{"formula": "gas-phase reaction Ga(nPr)3 → Ga(nPr)2 + nPr", "xc": "a collision-limit estimate on PBE0-D3(BJ)", "remark": "not checked against measurements", "upper bound on log10(k∞/s⁻¹) at 200 °C": -10.5, "upper bound on log10(k∞/s⁻¹) at 300 °C": -4.9, "upper bound on log10(k∞/s⁻¹) at 400 °C": -1.1}
{"formula": "Si(100)-(2×1) with two H atoms per dimer, one at each end", "case": "C atom (in C10H24MoN3; bonded to N and 3 C; one of 2 alike) of the adsorbed product of the step Si-H* + Mo(NtBu)2(NMe2)2 → Si-Mo(NtBu)2(NMe2)* + HNMe2, adsorbate coverage of 0.85 per nm²", "xc": "HSE06 ΔSCF on r2SCAN+rVV10 geometries", "remark": "its lab check passed, but had no case like this; the product may have lower forms", "C 1s binding energy (referenced to the vacuum level of the adsorbate-free surface, calibrated to one measured line) [eV]": 290.79}
{"formula": "second transition state in the aqueous cleavage of the Si-Si bond of SiH(OH)-Si on an edge of a ten-atom cage cut from silicon and capped with H, as on a (100) face (a cluster model of silicon) by water", "case": "3 further explicit waters, in pure water, direct path with no adduct; at this point: 2 H transfers", "xc": "ωB97M-V/SMD//B3LYP-D4", "IAO charge on the central Si atom [e]": 1.23, "net atomic charge of the leaving Si from IAO population analysis [e]": -0.20}
{"formula": "O vacancy at the 180° domain boundary on the (100) plane in polar Pca2₁ HfO₂", "case": "with the tetragonal pattern reversed and the polar layers in register, charge 0, defect at (0.25, 0.75, 0.25) of the non-polar parent's cell, 3-fold O site, one defect per 51 Å² of wall, wall moving with oxygen crossing the cation plane", "xc": "r2SCAN on r2SCAN+rVV10 geometries", "remark": "not checked against measurements; the wall slides freely from some places", "overall activation energy for the domain wall to cross the defect, easier direction [eV]": 0.428, "largest overall uphill energy for the domain wall to get past the defect, harder of the two directions [eV]": 0.453}
{"formula": "acetylacetone (enol) adsorbed on amorphous SiO2 with 4.1 OH per nm²", "case": "coverage 0.69 × 10¹⁴ cm⁻², molecular state", "xc": "r2SCAN+rVV10", "remark": "one small patch, and a learned potential made the glass; the surface is metastable, as it has a lower form", "energy cost of deforming the surface to its adsorbed geometry [eV]": 0.17, "adsorbate strain energy (distortion/interaction analysis) [eV]": 0.03, "interaction energy (E_int) of the distorted fragments, adsorbate and surface [eV]": -1.34, "Ec^nl contribution to E_ads [eV]": -0.43}
{"formula": "bare W(110) surface", "case": "reaction [S]* + AlCl3 → Cl* + [S]AlCl2* at a full inhibitor layer of butanethiol (bound by BuSH → C4H9* + S* + ½ H2; 2.7 per nm²), 1.48 nm² surface unit cell", "xc": "r2SCAN+rVV10", "remark": "an unconfirmed saddle", "qB(reacting W, TS) from Bader charge analysis [e]": 0.30, "qB(reacting S, TS) from Bader charge analysis [e]": -1.20, "qB(reacting Al, TS) from Bader charge analysis [e]": 2.40, "qB(reacting Cl, TS) from Bader charge analysis [e]": -0.72}
{"formula": "InGaZnO₄ in the amorphous state", "case": "Ga atom (bonded to 4 O; 2.50 Å from the defect) at interstitial H (charge -1; as a hydroxyl; nearest metals Ga at 2.5 Å, In at 2.7 Å, In at 2.9 Å, In at 2.9 Å and Zn at 3.0 Å)", "xc": "r²SCAN", "remark": "such values missed their lab check; a learned potential made the glass; it may ionize in a larger cell; metals trap two of the electrons, and in HSE06 such forms are almost never as stable as charge +1; includes a lasting rearrangement of the glass", "C_Q (e²qQ/h) of ⁷¹Ga [MHz]": -23.1, "asymmetry parameter of the nuclear quadrupole interaction": 0.89}
{"formula": "CHCl₃ → CHCl₂ + Cl (gas phase)", "xc": "CCSD(T)//ωB97X-D3(BJ)", "remark": "not checked against measurements", "bond strength (BDE, 0 K) [eV]": 3.13}
{"formula": "the third intermediate in the aqueous cleavage of the Y-O bond of Y(OH)2(H2O)-OY(OH)2(H2O) (a cluster model of Y2O3) by H3PO4", "case": "3 further explicit waters, etchant at 1 mol/L, a path on which the metal first binds the new group; at this point: with the bond whole and a new group other than water on the metal", "xc": "B3LYP-D4/C-PCM", "internuclear distance of the scissile Y–O bond to the leaving group [angstrom]": 2.283}
{"formula": "wurtzite-type Al₀.₆₇Sc₀.₃₃N with gadolinium substituted on 4.17% of the cation sites", "case": "unstressed, disorder represented by a single Al₃₀Sc₁₆Gd₂N₄₈ quasirandom cell", "xc": "LDA", "ε⊥^S (static, E ⊥ c)": 10.20, "static dielectric constant parallel to c at constant strain, ε∥^S": 14.52}
{"formula": "N-doped amorphous In-Zn-O (one N_O, In:Zn = 2:1)", "case": "charge 0, with N bonded to In at 2.12 Å, In at 2.20 Å, In at 2.22 Å, In at 2.64 Å", "xc": "r²SCAN", "remark": "a learned potential made the glass", "QTAIM charge of that N atom [e]": -1.17}
{"formula": "Al(C₂H₅)F* on Al-terminated Al₃Ti(110)", "xc": "rev-vdW-DF2", "net Bader charge of the adsorbate [e]": -0.55, "work function change upon adsorption at one adsorbate per 1.4 nm² [eV]": -0.03, "harmonic ν_max of the adsorbate [cm⁻¹]": 2970}
{"formula": "gaseous InMe2(AsH3)", "case": "name: (arsine)dimethylindium", "xc": "ωB97X-D3(BJ)", "E_ZPE [eV]": 2.565}
{"formula": "GeS₂ in the amorphous state", "case": "reaction Ge-S + HF → Ge-F + H-S of one molecule with one Ge-S bond, one scissile bond of 2.25 Å selected for a low-lying transition state, with 4 S around the target Ge and 2 Ge around the leaving S, whose other bond is at 104° to it", "xc": "transition-state theory on r2SCAN+rVV10", "remark": "not checked against measurements; a learned potential made the glass; other bonds change too; may be several orders of magnitude too high; the highest of 2 saddles; rough, as the saddle's unstable mode wasn't resolved; includes a lasting rearrangement of the glass; a higher saddle may lie on the way; no tunnelling or back reaction", "lg r at 25 °C (reaction frequency r per bond in s⁻¹, gas uptake equilibrated at 1 bar)": 5.6}
{"formula": "gaseous Co(OSi(OH)3)(CO)2", "xc": "PBE0-D3(BJ)//ωB97X-D3(BJ)", "ΔEST (singlet minus triplet) [kJ/mol]": 36.2}
{"formula": "amorphous multicomponent oxide with In, Ga and Zn cations in a mole ratio of 2:3:1", "case": "In atom (neighbours O at 2.10, 2.11, 2.15, 2.25, 2.29 and 2.63 Å; nearest metal Ga at 3.12 Å; 4.17 Å from the defect) at an O vacancy (charge +1; the missing O was bonded to 2 In and 1 Ga; nearest metals In at 1.7 Å, Ga at 1.8 Å, In at 2.5 Å, Ga at 2.9 Å and Zn at 3.0 Å)", "xc": "HSE06 on r2SCAN geometries", "remark": "not checked against measurements; a learned potential made the glass; this method's Ga and In couplings were 30 to 70% too small in two measured radicals; the isotropic part lacks core polarization; this form is never the stable one in HSE06", "¹¹⁵In hyperfine tensor average (Axx + Ayy + Azz)/3 [MHz]": 70.8, "¹¹⁵In HFCC (smallest-magnitude principal component) [MHz]": 66.3, "second-strongest principal hyperfine coupling to the indium-115 nucleus [MHz]": 67.1, "principal ¹¹⁵In hyperfine coupling constant of greatest magnitude [MHz]": 79.0}